Task: estimate the r2SCAN result for hexagonal Mg2Ni(20-23) (nonmagnetic calculation).
Answer: surface formation energy 1.2 J m-2

Q: What does rev-vdW-DF2 give for LaSnBi (#63)?
A: The density ρ is 8.36 g cm⁻³, the formation energy with respect to competing phases is 3 meV/atom and the density of states at the Fermi level is 0.40 per eV per atom.

Task: estimate the PBEsol result for Zr5Pb3O (#193).
Answer: bulk modulus B 123 GPa

Task: estimate the r2SCAN result for BiNi2ScO6 (R3).
Answer: bulk modulus B 172 GPa

Q: What does PBEsol give for V3Cr2Ga(0001) (#164) (nonmagnetic calculation)?
A: The surface formation energy is 2.7 J m-2.

Q: What does GW (G0W0 from r2SCAN) give for AgZn3GaS5 (#20) (start: r²SCAN)?
A: The theoretical bandgap is 3.0 eV.

Q: What does PBEsol+DMFT at 600 K with a fixed double counting, paramagnetic give for Fe5Ga2Si (#139)?
A: The DMFT-calculated electronic gap of the paramagnet is 0.0 eV, the ratio of the DMFT effective mass to the band mass is 4.00, the DMFT Sommerfeld coefficient per mole of formula units is 132.4 mJ/(mol K²), the maximum root-mean-square z component of the instantaneous local moment in DMFT is 2.26 μ_B and the DMFT long-time local moment along one axis in the paramagnetic state, maximum over sites is 1.61 μ_B.

Q: What does r2SCAN+DMFT at 600 K with a fixed double counting, paramagnetic give for ZrTiC (#12)?
A: The DMFT-calculated electronic gap of the paramagnet is 0.0 eV and the ratio of the DMFT effective mass to the band mass is 1.08.